Calculated properties

bare (10-10) β-Si3N4, surface Si atom (bonded to 3 N, and to C of the adsorbate; 0.5 Å above the adsorbate-free surface's top heavy atom) beside reacted ZnEt2 (split into C2H5Zn (on N) and C2H5 (on Si)), coverage = 0.76/nm2
functional: r2SCAN on r2SCAN+rVV10 geometries
remark: other products may be lower
initial-state Bader charge of Si (no core hole): 3.01 e
net Bader charge of the core-ionized silicon atom, core-hole charge included: 2.69 e

4H-carborundum in P63mc, #186, pair made of an interstitial oxygen atom and sulfur replacing carbon (O_i–S_C), 4H, q = 0, C site (4 × Si at 1.89 Å)
functional: r2SCAN
average Bader charge of 2 Si atoms 1.7 Å from the defect center: 2.79 e
average Bader charge of 4 C atoms 2.7 Å from the defect center: -2.70 e
Si Bader charge (one atom, 2.7 Å from the defect center): 2.79 e
average Bader charge of 2 Si atoms 2.8 Å from the defect center: 2.73 e
Si Bader charge (one atom, 2.9 Å from the defect center): 2.73 e
C Bader charge (one atom, 3.6 Å from the defect center): -2.69 e

AuAl2 (purple gold) in Fm-3m, #225, vacancy-assisted silicon migration, substitutional on the Al site, paired with V_Al
functional: r2SCAN
q_Bader(Si) at the transition state: 0.43 e
transition-state silicon magnetic moment: 0 μB
relaxation volume ΔV_rel at the transition state: 0.0 Å3
shortest Si–Au separation in the transition-state geometry: 2.39 Å
shortest Si–Al separation in the transition-state geometry: 2.95 Å

bare Si0.5Ge0.5(100) slab with surface dimers buckled in a p(2 × 2) pattern, surface Si atom (bonded to Si and 2 Ge, and to F of the adsorbate; 0.4 Å below the adsorbate-free surface's top heavy atom) beside reacted SF6 (split into F3S (on Ge), F (on Ge) and 2 × F (on Si)), coverage = 0.82/nm2
functional: r2SCAN on r2SCAN+rVV10 geometries
remark: one random arrangement of the alloy; other products may be lower
initial-state Bader charge of Si (no core hole): 1.02 e
net Bader charge of the core-ionized silicon atom, core-hole charge included: 0.22 e

F/a-SiO2 at 4.1 F atoms nm⁻², surface Si atom (bonded to 3 O, and to C of the adsorbate; 3.3 Å below the adsorbate-free surface's top heavy atom) beside reacted CF2 (inserted into a surface Si-O bond), coverage = 0.69/nm2
functional: r2SCAN on r2SCAN+rVV10 geometries
remark: one small patch, and a learned potential made the glass; the surface is metastable, as it has a lower form; other products may be lower
initial-state Bader charge of Si (no core hole): 3.12 e
net Bader charge of the core-ionized silicon atom, core-hole charge included: 3.01 e

Si atom dissolved interstitially in amorphous Cu50Zr50, optimized from starting points in the largest free-volume pockets, avg. over sites
functional: r2SCAN
remark: a learned potential made the glass
QB(Si), relaxed site: -1.43 e
atoms-in-molecules (AIM) volume of Si at its stable site: 20.4 Å3
magnetic moment of Si at rest (not at a saddle point): 0 μB
nearest-neighbour distance from Si at its equilibrium position: 2.42 Å

clean GaN(10-10) surface, Si atom (in H2ISi; bonded to 2 H and I, and to N of the surface) of reacted SiH2I2 (split into H2ISi (on Ga and N) and I (on Ga)), coverage = 1.01/nm2
functional: r2SCAN on r2SCAN+rVV10 geometries
remark: other products may be lower
initial-state Bader charge of Si (no core hole): 2.56 e
net Bader charge of the core-ionized silicon atom, core-hole charge included: 1.72 e
Bader electrons gained by the adsorbate upon core-hole creation (overestimates the charge transfer): 0.44

Ir(111), with a quarter layer of O in fcc hollows (2×2), Si atom (bonded to 3 H and N) of intact adsorbed SiH3(NMe2), coverage 0.98 per nm²
functional: r2SCAN on r2SCAN+rVV10 geometries
remark: at best metastable, as a reacted form is lower
initial-state Bader charge of Si (no core hole): 2.69 e
net Bader charge of the core-ionized silicon atom, core-hole charge included: 1.86 e
Bader electrons gained by the adsorbate upon core-hole creation (overestimates the charge transfer): 0.43

CuAu-I ordered In0.5Ga0.5As, pair made of zinc replacing gallium and silicon replacing gallium (ZnGa–SiGa), In and Ga in alternate (001) planes (the real alloy is mostly random), charge 0, atom: Si with 4 As at 2.37 to 2.41 Å, part of the defect
functional: r2SCAN
ground-state partial charge on silicon from Bader analysis: 1.16 e

hydroxylated hexagonal La2O3(0001), with 10.0 OH per nm², Si atom (in SiH3; bonded to 3 H, and to O of the surface) of the adsorbed product of the step O-H* + SiH3(NiPr2) → O-SiH3* + HNiPr2, coverage 0.83 per nm²
functional: r2SCAN on r2SCAN+rVV10 geometries
remark: one of several forms of this termination; the surface is metastable, as it has a lower form; the product may have lower forms
initial-state Bader charge of Si (no core hole): 2.79 e

NbC in Fm-3m, Si migration by the vacancy mechanism, on C's site, paired with a vacancy of C
functional: r2SCAN
Bader charge on Si in the most stable configuration: -0.98 e
Si magnetic moment in the lowest-energy configuration: 0 μB
ΔV_rel (ground state): 10.6 Å3
shortest Si-Nb distance in the lowest-energy state: 2.38 Å

bare C54-TiSi2(001), surface Si atom (bonded to 2 Si and 4 Ti, and to P of the adsorbate; 0.1 Å below the adsorbate-free surface's top heavy atom; one of 2 alike) beside reacted PCl3 (split into P (on Si and Ti) and 3 × Cl (on Ti)), coverage 0.64 per nm²
functional: r2SCAN on r2SCAN+rVV10 geometries
remark: the thin slab distorts; the surface is metastable, as it has a lower form; other products may be lower
initial-state Bader charge of Si (no core hole): 0.05 e
net Bader charge of the core-ionized silicon atom, core-hole charge included: -0.92 e